crystal, space group, case, functional, remark, result
hexagonal Pd2IrLi3, P-6m2, -, "phonons alone in PBEsol, at 300 K", -, mean free path of electrons at 300 K 21.2 nm
LiHS, Ama2, -, DFT (LDA), -, depth of absorption at 30.4 nm by TDDFT 433.7 nm; depth of absorption at 58.4 nm by TDDFT 26.5 nm; reflectance at 30.4 nm by TDDFT 0.10 %; reflectance at 58.4 nm by TDDFT 4.4 %; depth of absorption at 30.4 nm over that at 58.4 nm 16.4
orthorhombic InTl2I3, Cmmm, -, r²SCAN+rVV10, -, density-of-states mass of the electrons 0.41 mₑ; electron mass in the lightest direction 0.26 mₑ; electron mass in the heaviest direction 0.60 mₑ; electrons' distance to the next band at their edge 0.50 eV; density-of-states mass of the holes 0.78 mₑ; hole mass in the lightest direction 0.25 mₑ
trigonal TiCsOF3, P31m, -, DFT-r2SCAN, -, formation energy -3.44 eV per atom
monoclinic LuNaKF5, C2/m, -, DFT-HSE06, -, calculated least direct gap 8.56 eV
cubic perovskite SnCaO3, -, -, DFT-r2SCAN, -, net magnetic moment 0.00 μB per atom
monoclinic Cr3BiSe6, C2/m, -, r²SCAN+rVV10, -, largest atomic moment 2.95 μB; magnetisation 0.44 T; lead of parallel spins over the best other order 10.3 meV per magnetic atom
Fe3Rh, Fm-3m, -, "phonons alone in PBEsol, with the spins held in order, at 300 K", -, phonon-limited resistivity at 300 K 7.36 μΩ cm; phonon-limited mean free path of electrons at 300 K 19.9 nm
LiLaSn2, Cmcm, -, DFT-r2SCAN, -, formation energy -0.71 eV per atom
orthorhombic NaKSe3, Cmc2_1, -, r²SCAN+rVV10, -, formation energy -0.86 eV per atom
tetragonal Cu6TlS4, I4/mmm, -, DFT-r2SCAN, -, width of the hyperbolic range of photon energy 0.00 eV; chroma C* 2; lightness L* 61; redness a* 0.00; yellowness b* 2; least plasma energy over polarisations 0.91 eV
tetragonal BiBa2SbBr2, P-4m2, -, r²SCAN+rVV10, -, formation energy -1.73 eV per atom
Cs2ThI6, Fm-3m, temperature: 300, "PET-OMat, anharmonic (SCPH), static frequency at 300 K (on a structure that the potential relaxed and DFT didn't)", -, static frequency of the lowest optical mode at Γ at 300 K by SCPH in a learned potential -7 cm⁻¹
rhombohedral Cu3RhYb2, R-3m, -, DFT-r2SCAN, -, calculated band gap 0.00 eV
cubic BiRa2SbO6, Fm-3m, -, "a calculation of effective masses (r²SCAN on HSE06's structure, without spin-orbit coupling)", -, "hole mass in the lightest direction 0.70 mₑ; hole mass in the heaviest direction 0.70 mₑ; holes' distance to the next band at their edge 1.16 eV; electrons' least distance to the next band, among the states near their edge 2.82 eV; holes' least distance to the next band, among the states near their edge 1.06 eV"
monoclinic GaCsTe2, C2/c, -, r²SCAN+rVV10, without LO-TO splitting, highest zone-center phonon frequency 234 cm⁻¹
monoclinic Si2OCl2, C2/m, -, "an independent-particle absorption spectrum (r²SCAN+D4, shifted to HSE06's gap)", -, photon energy at which absorption reaches 1 per μm 1.75 eV; electronic permittivity by independent particles 3.53; long-wave birefringence by independent particles 0.469; long-wave refractive index by independent particles 1.88; calculated height of the onset of absorption above the band gap 0.00 eV
cubic Sn4Rh4Sr3, I-43m, -, DFT-PBEsol, -, resistivity at 300 K 68.9 μΩ cm
rhombohedral SnY2Te, R-3m, -, DFT-r2SCAN, -, density 5.82 g/cm³; energy above competing phases 10 meV/atom; cohesive energy 4.71 eV/atom; states at Fermi level 0.15 per eV per atom
YPb3, Pm-3m, -, "r²SCAN, intrinsic part, bands filled at 300 K", -, spin Hall conductivity in r2SCAN 115 ħ/e S/cm; spin Hall conductivity in r2SCAN with the spin along its own flow 0 ħ/e S/cm
triclinic Al5Mg3YSi3N12, P1, -, DFT-r2SCAN, -, density 3.45 g/cm³; energy above competing phases 41 meV/atom; cohesive energy 5.60 eV/atom
cubic PtNbMg, F-43m, -, DFT-PBE, -, net magnetic moment 0.00 μB per atom
trigonal YLiSe2, P3m1, -, r²SCAN+rVV10, -, formation energy -1.95 eV per atom
antifluorite Li2S, Fm-3m, "gap: HSE06, wavelength: 589, thickness: 500", "r²SCAN with independent particles and HSE06's gap, at long wavelengths", -, long-wave refractive index by independent particles 1.94; long-wave birefringence by independent particles 0.000